According to DFT-r2SCAN, CaRuO4 (Pbcn) has an electron mass (along c) of 5.9 m_e, an electron mass (along a) of 7.3 m_e and an electron mass (along b) of 13 m_e.
At the DFT-r2SCAN level, Ba3Rh2Sn4 (C2/m) shows an interband ε2 (3 eV) of 9.6 and an interband ε2 (5 eV) of 6.5.
At the DFT-r2SCAN level, Ag2CrV2S6 (C2/m) shows a largest spin moment within a sphere of 2.52 μB.
At the r²SCAN+rVV10 level, Cs4NiP2S8 (P-1) shows a hole mass (at 12° from a) of 13 m_e, a hole mass (at 13° from the normal to the ac plane) of 18 m_e and a hole mass (at 9° from the normal to the ab plane) of 40 m_e.
According to DFT-r2SCAN, NbRuSn (P-62m) has a permittivity at 633 nm (ε1) of 18 and a permittivity at 633 nm (ε2) of 30.
At the r²SCAN+rVV10 level, Cs3Ce2BiTe6 (C2/m) shows a net moment of 0.00 μB/atom.
According to r²SCAN+rVV10, AlGeSe (R-3m) has an energy above hull of 12 meV/atom, a cohesive energy of 4.08 eV/atom and a density of 4.08 g/cm³.
According to DFT-r2SCAN, HeAs2O3 (Fd-3m) has a r2SCAN gap without the coupling of 4.45 eV.